Calculated properties

A neutral calcium monovacancy (V_Ca) in CaLaAgSe₃ [P2₁/m, No. 11] (24-atom cell) was studied in PBEsol, where its calculated widest DOS gap near the Fermi level E_F equals 0.854 eV and its calculated E_LUMO − E_HOMO equals 0.000 eV. A neutral carbon monovacancy (v_C) in V₂W₃CN₄ [P3m1, No. 156] (40-atom cell, from the pure elements) was studied in PET-OMat-S (machine-learned potential), where its formation energy equals 2.10 eV. Within sX-LDA, HfNH (110) [F-43m, No. 216] (8.7 Å film) is found to have a calculated minimum direct band gap of 2.051 eV. As substituting for Te (site 2 of 3) in Cd4SeTe3 [Pc] (1 in 12) was studied in PET-OMat-S (machine-learned potential), where its substitution energy E_sub equals 1.15 eV. Ba₂LaAg₆ (10-10) [P6/mmm, No. 191] (7.2 Å film) was studied in HSE12s, where its workfunction equals 2.82 eV. Within LDA, Hf2AlSi2 [Immm] is found to have a calculated energy gap of 0.00 eV. Within PBEsol, iron substituting for manganese (Fe_Mn) in CaMnC₂O₆ [R-3, No. 148] (1 in 4) (remark: doubtful: two programs disagree under PBEsol) is found to have a substitution energy E_sub of 1.31 eV. Au₈Al (100) [C2/m, No. 12] (13.2 Å film) was studied in PBEsol, where its surface energy per unit area equals 1.18 J/m².